Q: What does DFT (PBEsol) give for CdAu2SiS3Te in Cm, #8 (remark: doubtful: it relaxed to a cell whose proportions differ from the given one's by over 8%)?
A: The volume is 22.7 Å³/atom.

Task: estimate the r2SCAN meta-GGA result for IrFe3Sc2 in R-3m, #166 (remark: doubtful).
Answer: volume 15.3 Å³/atom